First-principles data

Formula & System & Functional & Remark & Result \\
\hline
a-InGaO (In:Ga = 1:2) & O atom (bonded to 3 Ga at 1.82 to 2.01 Å), quenched sample no. 5, free of defects & r2SCAN with semicore states & such values missed their lab check; a learned potential made the glass & ¹⁷O quadrupole coupling C_Q (eQV_zz/h) 4.50 MHz \\
a-GaZnO (Ga:Zn = 1:2) & O atom (bonded to 4 Zn; 2.81 Å from the defect) at an O vacancy (charge +2; the missing O was bonded to 2 Ga and 2 Zn; nearest metals Zn at 2.1 Å, Ga at 2.2 Å, Ga at 2.5 Å, Zn at 2.6 Å and Zn at 3.1 Å) & r2SCAN meta-GGA & such values missed their lab check; a learned potential made the glass; includes a lasting rearrangement of the glass; the sign means little, as η is near 1 & ¹⁷O quadrupole coupling C_Q (eQV_zz/h) -0.87 MHz; EFG tensor asymmetry 0.99 \\
amorphous In-Zn oxide (In:Zn = 1:2) & O atom (neighbours Zn at 1.99 Å (which has 3 O), Zn at 2.01 Å (4 O), In at 2.14 Å (5 O), In at 2.19 Å (6 O); 3.48 Å from the defect) at an O vacancy (charge +2; the missing O was bonded to 2 In and 1 Zn; nearest metals In at 2.1 Å, Zn at 2.2 Å, In at 2.3 Å, Zn at 2.6 Å and Zn at 3.2 Å) & HSE06 on r2SCAN geometries & such values missed their lab check; a learned potential made the glass & ¹⁷O quadrupole coupling C_Q (eQV_zz/h) -3.34 MHz; EFG tensor asymmetry 0.79 \\
amorphous oxide with a metal composition of In:Ga:Zn = 1:1:4 & O atom (neighbours Zn at 1.92 Å (which has 4 O), Zn at 1.97 Å (4 O), Zn at 2.03 Å (3 O), Zn at 2.04 Å (4 O); 3.44 Å from the defect) at an O vacancy (charge 0; the missing O was bonded to 4 Zn; nearest metals Zn at 1.6 Å, Zn at 1.9 Å, Zn at 1.9 Å, Zn at 3.0 Å and In at 3.6 Å) & r2SCAN meta-GGA & such values missed their lab check; a learned potential made the glass; the sign means little, as η is near 1 & ¹⁷O quadrupole coupling C_Q (eQV_zz/h) -1.03 MHz; EFG tensor asymmetry 0.91 \\
amorphous oxide with a metal composition of In:Ga:Zn = 2:1:1 & O atom (bonded to 3 In at 2.12 to 2.20 Å), quenched sample no. 8, free of defects & r2SCAN with semicore states & such values missed their lab check; a learned potential made the glass & ¹⁷O quadrupole coupling C_Q (eQV_zz/h) 4.81 MHz \\
a-GaZnO (Ga:Zn = 1:1) & O atom (neighbours Ga at 1.84 Å (which has 4 O), Ga at 1.93 Å (5 O), Zn at 2.02 Å (4 O); 2.47 Å from the defect) at an O vacancy with one H 2.4 Å away (charge -1; as H on metal; the missing O was bonded to 1 Ga and 2 Zn; the metals nearest to the vacant site are Ga at 1.4 Å, Zn at 1.6 Å, Zn at 1.7 Å, Ga at 3.3 Å and Ga at 3.4 Å) & LAK on r2SCAN geometries & such values missed their lab check; a learned potential made the glass; metals trap two of the electrons & ¹⁷O quadrupole coupling C_Q (eQV_zz/h) -4.52 MHz; EFG tensor asymmetry 0.63 \\
amorphous In-Ga oxide (In:Ga = 3:1) & O atom (bonded to 3 In at 2.01 to 2.20 Å), defect-free, quenched sample 5 & r2SCAN with semicore states & such values missed their lab check; a learned potential made the glass & ¹⁷O quadrupole coupling C_Q (eQV_zz/h) 4.70 MHz \\
amorphous oxide with a metal composition of In:Ga:Zn = 1:2:1 & O atom (bonded to 2 Ga and 1 Zn; 2.76 Å from the defect) at an O vacancy holding one H (charge +1; as H on metal; the missing O was bonded to 2 Ga and 1 Zn; nearest metals Ga at 1.6 Å, Zn at 2.6 Å, Ga at 2.7 Å, Ga at 2.9 Å and Ga at 3.1 Å) & LAK on r2SCAN geometries & such values missed their lab check; a learned potential made the glass & ¹⁷O quadrupole coupling C_Q (eQV_zz/h) 5.37 MHz \\
amorphous In-Zn oxide (In:Zn = 2:1) & O atom (bonded to 1 In and 3 Zn at 1.97 to 2.11 Å), defect-free, quenched sample 4 & r2SCAN with semicore states & such values missed their lab check; a learned potential made the glass & ¹⁷O quadrupole coupling C_Q (eQV_zz/h) 2.16 MHz \\
a-GaZnO (Ga:Zn = 5:1) & O atom (of a hydroxyl; neighbours Ga at 2.03 Å (which has 5 O), Zn at 2.09 Å (5 O), Ga at 2.10 Å (4 O); H at 1.009 Å; 1.01 Å from the defect) at interstitial H (charge -1; as a hydroxyl; nearest metals Ga at 2.3 Å, Ga at 2.4 Å, Ga at 2.4 Å, Zn at 2.7 Å and Ga at 3.1 Å) & r2SCAN meta-GGA & such values missed their lab check; a learned potential made the glass; metals trap two of the electrons; includes a lasting rearrangement of the glass & ¹⁷O quadrupole coupling C_Q (eQV_zz/h) 5.31 MHz; EFG tensor asymmetry 0.54 \\
amorphous oxide with a metal composition of In:Ga:Zn = 4:1:1 & O atom (bonded to 3 In; 3.92 Å from the defect) at an O vacancy holding one H (charge +1; as H on metal; the missing O was bonded to 4 In; nearest metals In at 2.1 Å, In at 2.3 Å, In at 2.5 Å, In at 2.6 Å and Ga at 3.3 Å) & r2SCAN meta-GGA & such values missed their lab check; a learned potential made the glass & ¹⁷O quadrupole coupling C_Q (eQV_zz/h) 4.08 MHz; EFG tensor asymmetry 0.42 \\
a-InZnO (In:Zn = 1:5) & O atom (bonded to 1 In and 3 Zn; 2.62 Å from the defect) (the higher in coupling of 2 such) at an O vacancy with one H 2.7 Å away (charge -1; as H on metal; the missing O was bonded to 4 Zn; the metals nearest to the vacant site are Zn at 1.6 Å, Zn at 1.7 Å, Zn at 1.7 Å, Zn at 2.8 Å and Zn at 3.1 Å) & HSE06 on r2SCAN geometries & such values missed their lab check; a learned potential made the glass; metals trap two of the electrons, and in HSE06 such forms are almost never as stable as charge +1 & ¹⁷O quadrupole coupling C_Q (eQV_zz/h) 4.12 MHz \\
amorphous oxide with a metal composition of In:Ga:Zn = 1:4:1 & O atom (bonded to 2 Ga and 1 Zn; 3.55 Å from the defect) at an O vacancy holding one H (charge -1; as H on metal; the missing O was bonded to 1 In, 1 Ga and 1 Zn; nearest metals Ga at 1.5 Å, In at 1.8 Å, Zn at 2.3 Å, In at 3.4 Å and Ga at 3.6 Å) & HSE06 on r2SCAN geometries & such values missed their lab check; a learned potential made the glass; metals trap two of the electrons, and in HSE06 such forms are almost never as stable as charge +1 & ¹⁷O quadrupole coupling C_Q (eQV_zz/h) 6.29 MHz \\
amorphous oxide with a metal composition of In:Ga:Zn = 2:1:3 & O atom (bonded to 2 In, 1 Ga and 1 Zn; 3.70 Å from the defect) at an O vacancy (charge 0; the missing O was bonded to 3 In and 1 Zn; nearest metals In at 1.7 Å, Zn at 1.9 Å, In at 2.5 Å, In at 2.6 Å and In at 3.2 Å) & LAK on r2SCAN geometries & such values missed their lab check; a learned potential made the glass; includes a lasting rearrangement of the glass & ¹⁷O quadrupole coupling C_Q (eQV_zz/h) -2.84 MHz \\
InGaZnO₄ (amorphous, quench rate = 3 K/ps) & O atom (bonded to 2 In and 2 Zn; 3.01 Å from the defect) at interstitial H (charge -1; as a hydroxyl; nearest metals Zn at 2.5 Å, In at 2.6 Å, In at 2.7 Å, In at 2.7 Å and In at 2.7 Å) & HSE06 on r2SCAN geometries & such values missed their lab check; a learned potential made the glass; metals trap two of the electrons, and in HSE06 such forms are almost never as stable as charge +1; includes a lasting rearrangement of the glass & ¹⁷O quadrupole coupling C_Q (eQV_zz/h) -1.38 MHz \\
In₂O₃ with an amorphous structure & O atom (bonded to 4 In; 2.76 Å from the defect) at an O vacancy holding one H (charge +1; as H on metal; the missing O was bonded to 4 In; nearest metals In at 2.0 Å, In at 2.4 Å, In at 2.5 Å, In at 2.6 Å and In at 3.4 Å) & LAK on r2SCAN geometries & such values missed their lab check; a learned potential made the glass & ¹⁷O quadrupole coupling C_Q (eQV_zz/h) 3.60 MHz \\
amorphous In-Ga-Zn oxide (In:Ga:Zn = 5:1:3) & O atom (bonded to 3 In and 1 Zn; 3.27 Å from the defect) at interstitial H (charge -1; as a hydroxyl; nearest metals In at 2.3 Å, Zn at 2.5 Å, In at 2.5 Å, In at 2.7 Å and Zn at 3.0 Å) & LAK on r2SCAN geometries & such values missed their lab check; a learned potential made the glass; metals trap two of the electrons, and in HSE06 such forms are almost never as stable as charge +1; includes a lasting rearrangement of the glass & ¹⁷O quadrupole coupling C_Q (eQV_zz/h) -0.65 MHz \\
amorphous oxide with a metal composition of In:Ga:Zn = 3:2:1 & O atom (of a hydroxyl; neighbours Ga at 1.87 Å (which has 4 O), In at 2.18 Å (6 O); H at 1.028 Å; 1.03 Å from the defect) at interstitial H (charge +1; as a hydroxyl; nearest metals Ga at 2.3 Å, Zn at 2.5 Å, Ga at 2.7 Å, In at 2.7 Å and Ga at 3.0 Å) & LAK on r2SCAN geometries & such values missed their lab check; a learned potential made the glass & ¹⁷O quadrupole coupling C_Q (eQV_zz/h) 4.85 MHz; EFG tensor asymmetry 0.38 \\
amorphous oxide with a metal composition of In:Ga:Zn = 3:1:1 & O atom (bonded to 3 In and 1 Ga at 2.01 to 2.19 Å), quenched sample no. 5, free of defects & LAK on r2SCAN geometries & such values missed their lab check; a learned potential made the glass & ¹⁷O quadrupole coupling C_Q (eQV_zz/h) -1.05 MHz \\
amorphous oxide with a metal composition of In:Ga:Zn = 1:3:2 & O atom (bonded to 1 In, 2 Ga and 1 Zn; 3.71 Å from the defect) at interstitial H (charge +1; as a hydroxyl; nearest metals Ga at 2.4 Å, Ga at 2.5 Å, Ga at 2.5 Å, Zn at 2.6 Å and In at 3.1 Å) & HSE06 on r2SCAN geometries & such values missed their lab check; a learned potential made the glass & ¹⁷O quadrupole coupling C_Q (eQV_zz/h) -2.56 MHz \\
amorphous oxide with a metal composition of In:Ga:Zn = 2:3:1 & O atom (bonded to 2 In, 1 Ga and 1 Zn; 3.00 Å from the defect) at interstitial H (charge -1; as H on metal; nearest metals Ga at 1.9 Å, In at 1.9 Å, Ga at 3.0 Å, Ga at 3.2 Å and Ga at 3.3 Å) & LAK on r2SCAN geometries & such values missed their lab check; a learned potential made the glass; usually not the lowest form at this charge & ¹⁷O quadrupole coupling C_Q (eQV_zz/h) -4.72 MHz \\
a-GaZnO (Ga:Zn = 1:5) & O atom (bonded to 3 Zn; 2.77 Å from the defect) at interstitial H (charge +1; as a hydroxyl; nearest metals Ga at 2.5 Å, Zn at 2.6 Å, Zn at 2.9 Å, Zn at 2.9 Å and Zn at 3.0 Å) & HSE06 on r2SCAN geometries & such values missed their lab check; a learned potential made the glass & ¹⁷O quadrupole coupling C_Q (eQV_zz/h) 4.84 MHz \\
amorphous In-Ga-Zn oxide (In:Ga:Zn = 1:1:2) & O atom (bonded to 1 Ga and 2 Zn; 3.20 Å from the defect) at interstitial H (charge -1; as H on metal; nearest metals Zn at 1.6 Å, Zn at 1.9 Å, Ga at 2.5 Å, Zn at 2.6 Å and Ga at 3.0 Å) & r2SCAN meta-GGA & such values missed their lab check; a learned potential made the glass; usually not the lowest form at this charge & ¹⁷O quadrupole coupling C_Q (eQV_zz/h) 4.06 MHz; EFG tensor asymmetry 0.67 \\
amorphous oxide with a metal composition of In:Ga:Zn = 5:1:6 & O atom (bonded to 2 In and 1 Zn at 1.91 to 2.16 Å), quenched sample no. 7, free of defects & r2SCAN with semicore states & such values missed their lab check; a learned potential made the glass & ¹⁷O quadrupole coupling C_Q (eQV_zz/h) 4.11 MHz \\